Simulation summary

1. amorphous SiO2 with 4.1 Si-CH3 per nm², etch step (*O)3Si(CH3) + HF(g) → (*O)3SiF + CH4(g) (HF replacing CH3), at the Si that starts bonded to O at 1.61, O at 1.64, O at 1.66 and C at 1.84 Å, whose 1.84 Å bond breaks, 1.45 nm² cell: RPBE//r2SCAN+rVV10 (remark: r2SCAN+rVV10 missed its lab check on barriers; may include the release of crowding strain; one patch of a glass that a learned potential made; one site of one small amorphous model) forward barrier from the adsorbed state 2.08 eV, energy of the transition state with respect to the infinitely separated reactants 1.86 eV, reverse activation energy relative to the adsorbed products 3.46 eV
2. breaking of the Si–H bond in Si(OH)F2-H by aqueous OH⁻, 3 extra explicit H2O, [etchant] = 1 M, associative pathway: LC-ωPBE-D3(BJ)/SMD//B3LYP-D4 (remark: this method missed its lab check) product-complex free energy at 25 °C, referenced to the free reactants -133.8 kJ mol⁻¹